Calculated properties

ordered Mg0.5Zn0.5Ga2 (P-1) by DFT (r2SCAN) => mean Bader atomic volume of magnesium 6.8 Å³, mean Bader atomic volume of zinc 17.4 Å³, mean Bader atomic volume of gallium 21.3 Å³
CuInLiY (F-43m) by DFT (r2SCAN) => mean Bader atomic volume of lithium 3.6 Å³, mean Bader atomic volume of yttrium 17.1 Å³, mean Bader atomic volume of copper 22.0 Å³, mean Bader atomic volume of indium 30.9 Å³
Ca3Cl2GeO4 (Pnma) by DFT (r2SCAN) => mean Bader atomic volume of calcium 12.7 Å³, mean Bader atomic volume of germanium 8.3 Å³, mean Bader atomic volume of oxygen 16.4 Å³, mean Bader atomic volume of chlorine 30.0 Å³
GaPd5 (Cmmm) by DFT (r2SCAN) => mean Bader atomic volume of palladium 15.3 Å³, mean Bader atomic volume of gallium 11.7 Å³
Br8InPuSn2 (P-1) by r²SCAN+U => mean Bader atomic volume of indium 32.1 Å³, mean Bader atomic volume of plutonium 21.9 Å³, mean Bader atomic volume of tin 26.4 Å³, mean Bader atomic volume of bromine 40.8 Å³
Co4HfP2 (P4_2/mnm) by DFT (r2SCAN) => mean Bader atomic volume of hafnium 12.5 Å³, mean Bader atomic volume of cobalt 10.4 Å³, mean Bader atomic volume of phosphorus 14.3 Å³
Au2La3Sb3 (P6_3/mmc) by r²SCAN+rVV10 => mean Bader atomic volume of lanthanum 23.3 Å³, mean Bader atomic volume of gold 25.8 Å³, mean Bader atomic volume of antimony 35.9 Å³
Ca2Mg3Y (P4/mmm) by DFT (r2SCAN) => mean Bader atomic volume of calcium 18.2 Å³, mean Bader atomic volume of yttrium 25.5 Å³, mean Bader atomic volume of magnesium 39.5 Å³
Cs2Cr(NO3)5 (P3221) by r²SCAN+U => mean Bader atomic volume of cesium 36.4 Å³, mean Bader atomic volume of chromium 8.1 Å³, mean Bader atomic volume of nitrogen 6.1 Å³, mean Bader atomic volume of oxygen 15.9 Å³
CFeNi2Zn (P4/mmm) by DFT (r2SCAN) => mean Bader atomic volume of iron 10.6 Å³, mean Bader atomic volume of nickel 11.0 Å³, mean Bader atomic volume of zinc 12.5 Å³, mean Bader atomic volume of carbon 8.2 Å³
Ti2WGa (P4/mmm) by DFT (r2SCAN) => mean Bader atomic volume of titanium 10.6 Å³, mean Bader atomic volume of tungsten 22.3 Å³, mean Bader atomic volume of gallium 19.7 Å³
Al2Au2Pr (P4/nmm) by DFT (r2SCAN) => mean Bader atomic volume of praseodymium 21.1 Å³, mean Bader atomic volume of gold 31.6 Å³, mean Bader atomic volume of aluminum 8.8 Å³
Ti2Cu4Zn (Immm) by DFT (r2SCAN) => mean Bader atomic volume of titanium 11.4 Å³, mean Bader atomic volume of copper 13.1 Å³, mean Bader atomic volume of zinc 16.9 Å³
At2GeH2 (C2/m) by r²SCAN+rVV10 => mean Bader atomic volume of germanium 20.6 Å³, mean Bader atomic volume of hydrogen 9.8 Å³, mean Bader atomic volume of astatine 48.3 Å³
ordered K2Cd0.5Zn0.5Ge (C2/m) by DFT (r2SCAN) => mean Bader atomic volume of potassium 25.0 Å³, mean Bader atomic volume of cadmium 36.3 Å³, mean Bader atomic volume of zinc 29.9 Å³, mean Bader atomic volume of germanium 46.1 Å³
GeMgRh (P4/nmm) by DFT (r2SCAN) => mean Bader atomic volume of magnesium 6.4 Å³, mean Bader atomic volume of rhodium 19.4 Å³, mean Bader atomic volume of germanium 25.0 Å³
Ba2Pt6SnB (R-3m) by DFT (r2SCAN) => mean Bader atomic volume of barium 23.7 Å³, mean Bader atomic volume of platinum 21.9 Å³, mean Bader atomic volume of tin 18.6 Å³, mean Bader atomic volume of boron 6.1 Å³
CuLaRhSi2 (I-4m2) by DFT (r2SCAN) => mean Bader atomic volume of lanthanum 20.3 Å³, mean Bader atomic volume of rhodium 19.7 Å³, mean Bader atomic volume of copper 13.9 Å³, mean Bader atomic volume of silicon 16.5 Å³
Cu3Pt (I4/mmm) by DFT (r2SCAN) => mean Bader atomic volume of platinum 17.8 Å³, mean Bader atomic volume of copper 10.8 Å³
Cl2O4Sr3Zn2 (I4/mmm) by DFT (r2SCAN) => mean Bader atomic volume of strontium 16.5 Å³, mean Bader atomic volume of zinc 10.8 Å³, mean Bader atomic volume of oxygen 13.5 Å³, mean Bader atomic volume of chlorine 28.2 Å³
AlAu2 (Pnma) by DFT (r2SCAN) => mean Bader atomic volume of gold 21.8 Å³, mean Bader atomic volume of aluminum 6.4 Å³
Sc5TiZn4 (P4/mmm) by DFT (r2SCAN) => mean Bader atomic volume of scandium 12.8 Å³, mean Bader atomic volume of titanium 26.9 Å³, mean Bader atomic volume of zinc 24.9 Å³
As2InLaO8 (I-4) by DFT (r2SCAN) => mean Bader atomic volume of lanthanum 16.8 Å³, mean Bader atomic volume of indium 11.9 Å³, mean Bader atomic volume of arsenic 7.1 Å³, mean Bader atomic volume of oxygen 12.8 Å³
Co4O13Sr6 (C2/m) by r²SCAN+U => mean Bader atomic volume of strontium 16.0 Å³, mean Bader atomic volume of cobalt 7.8 Å³, mean Bader atomic volume of oxygen 13.3 Å³